gallium(III) arsenide (GaAs), uniaxial [110] strain of +1.6% by bond-order (force field) -> strain energy 1.926 meV/atom, axial stress under uniaxial loading (tensile positive) 1.701 GPa
Ba2ZrSnO6 (space group P4/mmm) by rigid-ion Morse (force field) -> stiffness matrix element C44 89.40 GPa, Poisson's ratio (Voigt–Reuss–Hill average) 0.254, longitudinal wave speed c_L in a polycrystal 6.657 km/s, polycrystalline shear wave velocity 3.824 km/s, Debye temperature from elastic constants 519.6 K